Computed values

r2SCAN+rVV10 gives K7US6 (space group R3) a calculated energy band gap of 1.4 eV.